Simulation summary

1. Hf-alloyed SrTiO3 perovskite with 1 Hf on the Ti sublattice per 4 formula units, P1 phase, (111) film, biaxial strain of -2%: DD-PBE0 on r²SCAN+rVV10 geometries (remark: not checked against measurements; for one orientation of the dopants) calculated band gap 3.70 eV
2. tetragonal (P42/nmc) HfO2 with Si on 6.25% of the cation sites, clamped to the polar phase's (111) plane at +2% biaxial strain, in its own lowest orientation, one quasi-random Hf30Si2O64 cell: HSE06 on r²SCAN+rVV10 geometries (remark: not checked against measurements; the tetragonal cell is distorted, and is tetragonal only on average) calculated band gap (counting any defect levels) 6.19 eV
3. polar orthorhombic (Pca21) Hf0.5Zr0.5O2 with Sc on 6.25% of the cation sites and compensating vacancies on 1.56% of the O sites, (001) film at +3% biaxial strain, one quasi-random Hf15Zr15Sc2O63 cell, lowest unconstrained path found for polarization reversal in 32 formula units: HSE06 on r²SCAN+rVV10 geometries calculated band gap (at the transition state) 5.10 eV
4. P21/c monoclinic phase of ZrO2 with Gd dopants at 6.25% of cation sites and charge-neutralizing O vacancies at 1.56% of sites, ε_xx = ε_yy = +1% referred to the polar phase's (111) plane, this phase's own lowest-energy orientation, one SQS realization, Zr30Gd2O63: PBEsol (remark: not checked against measurements; 4f levels left out) calculated band gap (counting any defect levels) 3.55 eV
5. AlN (wurtzite), B content 16.7% of cation sites, (0001) film, -1% biaxial strain, Al40B8N48 SQS cell, homogeneous polarization switching via the h-BN-like structure: HSE06 on r²SCAN+rVV10 geometries calculated band gap (at the transition state) 4.48 eV
6. layer-ordered In-substituted AlN (layered hexagonal, no buckling allowed, 16.7 cation% In in total, all in alternate basal planes), fully relaxed Al40In8N48 supercell: HSE06 on r²SCAN+rVV10 geometries (remark: this method missed its lab check) calculated band gap (counting any defect levels) 3.53 eV
7. (Mg, W) co-doped rutile TiO2 with 1 Mg and 1 W on Ti sites in 8 formula units, minimum-energy configuration among those examined, symmetry P1, at zero applied stress: PBEsol (remark: not checked against measurements) calculated band gap 1.97 eV
8. Al0.67Sc0.33N in the NaCl (B1) structure containing 16.7% lanthanum on the metal sites, fully relaxed, single Al24Sc16La8N48 SQS: LDA (remark: the same calculation in HSE06 missed its lab check) calculated band gap (counting any defect levels) 1.11 eV
9. perovskite SrTiO3/SrSnO3 (111) superlattice, (m, n) = (1, 1) cation layers, stress σ = 0, space group P21/c: r²SCAN+rVV10 (remark: not checked against measurements) calculated band gap 3.65 eV
10. single GeS sheet adopting the SnS crystal structure, biaxially strained by +2%, initialized in a polar state and then relaxed: HSE06 on r²SCAN+rVV10 geometries (remark: not checked against measurements) calculated band gap 2.53 eV
11. Al0.75Sc0.25N (wurtzite), Ga content 16.7% of cation sites, (0001) film, -2% biaxial strain, one Al28Sc12Ga8N48 SQS: r²SCAN+rVV10 (remark: the same calculation in HSE06 missed its lab check) calculated band gap (counting any defect levels) 3.99 eV
12. polar orthorhombic (Pca21) ZrO2 with Nb on 12.5% of the cation sites and N on 6.25% of the anion sites, stress-free, one quasi-random Zr28Nb4O60N4 cell, uniform polarization reversal through the tetragonal structure: HSE06 on r²SCAN+rVV10 geometries (remark: the tetragonal structure is distorted) calculated band gap (at the transition state) 4.06 eV
13. polar orthorhombic (Pca21) ZrO2 with Ni on 6.25% of the cation sites and compensating vacancies on 3.12% of the O sites, stress-free, one quasi-random Zr30Ni2O62 cell: PBEsol (remark: not checked against measurements) calculated band gap (counting any defect levels) 0.79 eV
14. aluminum-doped Hf0.5Zr0.5O2 in the polar Pca2_1 phase, Al on 6.25% of cation sites with compensating V_O on 1.56% of O sites, (001) film under -2% biaxial strain, one quasirandom Hf15Zr15Al2O63 supercell, lowest of the unconstrained polarization-reversal paths found, 32 f.u. reversed: HSE06 on r²SCAN+rVV10 geometries calculated band gap (at the transition state) 5.07 eV
15. cell of 16 MgO formula units in the NaCl structure with 2 Be substituting for Mg, lowest arrangement found, stress-free, space group Cc: r²SCAN+rVV10 (remark: not checked against measurements) calculated band gap 5.42 eV
16. polar orthorhombic (Pca21) Hf0.5Zr0.5O2 with Ga on 6.25% of the cation sites and compensating vacancies on 1.56% of the O sites, (111) film at +1% biaxial strain, one quasi-random Hf15Zr15Ga2O63 cell: r2SCAN (remark: not checked against measurements) calculated band gap (counting any defect levels) 3.99 eV
17. antipolar orthorhombic HfO2 (Pbca) with 6.25 cat.% Gd, 3.12 cat.% Ce and charge-compensating oxygen vacancies (1.56% of O sites), fully relaxed, single Hf29Gd2CeO63 SQS: HSE06 on r²SCAN+rVV10 geometries (remark: not checked against measurements; 4f levels left out) calculated band gap (counting any defect levels) 3.90 eV
18. P42/nmc tetragonal ZrO2, Al on 6.25% of cation sites, compensating O vacancies on 1.56% of O sites, ε_xx = ε_yy = +1% referred to the polar phase's (001) plane, this phase's own lowest-energy orientation, one SQS realization, Zr30Al2O63: r²SCAN+rVV10 (remark: not checked against measurements; the tetragonal cell is distorted, and is tetragonal only on average) calculated band gap (counting any defect levels) 4.17 eV
19. anatase TiO2 with 1 Ti replaced by Zr in a supercell of 8 formula units, P1 phase, (101) film, biaxial strain of +2%: DD-PBE0 on r²SCAN+rVV10 geometries (remark: not checked against measurements) calculated band gap 3.63 eV
20. non-polar orthorhombic (Pbcn) HfO2 with In on 18.8% of the cation sites and compensating vacancies on 4.69% of the O sites, stress-free, one quasi-random Hf26In6O61 cell: r²SCAN+rVV10 (remark: not checked against measurements) calculated band gap (counting any defect levels) 3.33 eV
21. AlN (wurtzite), Cr content 33.3% of cation sites, fully relaxed, single Al32Cr16N48 SQS: HSE06 (remark: this method missed its lab check) calculated band gap (counting any defect levels) 1.14 eV
22. perovskite-type CaTiO3 in which lanthanum replaces 3 of the calcium atoms and aluminum replaces 3 of the titanium atoms in 8 formula units, one special quasirandom structure, stress-free, space group P1: DD-PBE0 on r²SCAN+rVV10 geometries (remark: not checked against measurements) calculated band gap 3.82 eV
23. single GeSe sheet adopting the SnS crystal structure, optimized from a polar starting geometry: HSE06 on r²SCAN+rVV10 geometries (remark: not checked against measurements) calculated band gap 1.88 eV
24. P21/c monoclinic phase of ZrO2 with Pr dopants at 6.25% of cation sites and charge-neutralizing O vacancies at 1.56% of sites, fully relaxed, single Zr30Pr2O63 SQS: HSE06 (remark: not checked against measurements; 4f levels left out) calculated band gap (counting any defect levels) 5.01 eV
25. perovskite polymorph of CaZrO3, (111) film, -2% epitaxial strain, P21/c structure: DD-PBE0 on r²SCAN+rVV10 geometries (remark: not checked against measurements) calculated band gap 6.04 eV
26. zinc blende AlN with Er on 25% of the cation sites, stress-free, one quasi-random Al36Er12N48 cell: LDA (remark: the same calculation in HSE06 missed its lab check; 4f levels left out) calculated band gap (counting any defect levels) 2.79 eV
27. monoclinic (P21/c) HfO2 with Lu on 18.8% of the cation sites and compensating vacancies on 4.69% of the O sites, stress-free, one quasi-random Hf26Lu6O61 cell: HSE06 on r²SCAN+rVV10 geometries (remark: not checked against measurements) calculated band gap (counting any defect levels) 5.25 eV
28. Mg-Ge co-doped wurtzite GaN with 16.7% Mg and 16.7% Ge on the cation sites, fully relaxed, single Ga32Mg8Ge8N48 SQS: r2SCAN (remark: the same calculation in HSE06 missed its lab check) calculated band gap (counting any defect levels) 1.62 eV
29. indium-doped Hf0.5Zr0.5O2 in the polar Pca2_1 phase, In on 12.5% of cation sites with compensating V_O on 3.12% of O sites, zero stress, one Hf14Zr14In4O62 SQS supercell, best unconstrained minimum-energy path found for switching 32 f.u.: HSE06 on r²SCAN+rVV10 geometries calculated band gap (at the transition state) 5.03 eV
30. brookite TiO2:Si (1 Si_Ti in 16 f.u.), P1, zero stress: HSE06 on r²SCAN+rVV10 geometries (remark: not checked against measurements; the brookite cell's phonons weren't tested) calculated band gap 3.85 eV
31. magnesium-doped HfO2 in the polar Pca2_1 phase, Mg on 3.12% of cation sites with compensating V_O on 1.56% of O sites, (111) film under +3% biaxial strain, one quasirandom Hf31MgO63 supercell, lowest of the unconstrained polarization-reversal paths found, 32 f.u. reversed: HSE06 on r²SCAN+rVV10 geometries calculated band gap (at the transition state) 5.77 eV
32. rock-salt MgO, (111) film clamped to the lattice of TiN, space group R-3m: HSE06 on r²SCAN+rVV10 geometries (remark: not checked against measurements; functionals give different space groups) calculated band gap 6.45 eV